Calculated properties

Compound, Symmetry, System, Functional, Calculated band gap [eV], expt.
Cd3HgTe4 (cadmium mercury telluride), No. 156, "(11-20) face, d_slab = 4.6 Å", HSE06, 2.79, "Cd0.75Hg0.25Te (alloy, F-43m): optical gap 1.15 eV (film, electrodeposited as x = 0.72, annealed at 300 C with Hg loss, optical absorption)"
Ca5PdAu4 intermetallic, -, "thin film exposing the (110) face, thickness ≈ 8 Å, Li substituted for the outermost Au", HSEsol, 0.00, -
Ti3IrO (titanium iridium oxide), No. 63, "(110) face, d_slab = 8.6 Å", HSE12s, 0.00, -
Ti3Mo3Al2 intermetallic, No. 155, "(10-10) face, d_slab = 6.1 Å", HISS, 0.00, -
Sr2TaN3, C2/c, "(001) surface, 6.2 Å film", PBEsol, 1.52, -
Rb2LiAlH6 (rubidium lithium aluminum hydride), No. 225, "(110) face, d_slab = 5.6 Å", HISS, 3.53, -
Pb3Te2Br2, P-1, -, LDA, 1.10, -
LaY3In2, -, "(110) film, about 9 Å thick ({10-10} on the underlying hexagonal axes), with Ga for the outermost In", HSEsol, 0.00, -
Sr4Ca3Zn2, C2/m, -, HSEsol, 0.00, -
NpBr3 (neptunium bromide), No. 176, -, HISS, 4.08, -
HfTaC2, P4/nmm, "(101) surface, 9.0 Å film", HSE06, 0.00, -
WMo intermetallic, No. 38, "(010) face, d_slab = 4.4 Å", r2SCAN+SOC, 0.00, -